Computed values

| formula | space group | system | theory | result |
|---|---|---|---|---|
| InAlPAs | P3m1 | at 2 GPa | r²SCAN | lattice constant a 4.048 Å; lattice constant c 6.659 Å; density 4.353 g/cm³; mean distance to the nearest neighbour 2.418 Å; shortest distance from Al to its first shell of neighbours 2.349 Å; longest distance from Al to its first shell of neighbours 2.463 Å |
| BaSr2CaSe4 | Cmmm | -1.5% biaxial strain in the (010) plane | r²SCAN | lattice constant a 8.763 Å; lattice constant b 12.63 Å; lattice constant c 4.372 Å; density 4.587 g/cm³; mean distance to the nearest neighbour 3.057 Å; shortest distance from Sr to its first shell of neighbours 3.097 Å |